Crystal & Space group & Method & Maximum spin moment within an atomic sphere [μB] & E(best non-AM order) − E(best AM order) [meV per magnetic atom] \\
\hline
CdCeRbS3 & Cmcm & r2SCAN+rVV10 & 1.00 & -0.3 \\